HSE gives triclinic TlGa₃Te₄S₄ (P1) a Ga–neighbour distance averaged over the 2 closest atoms of 2.638 Å.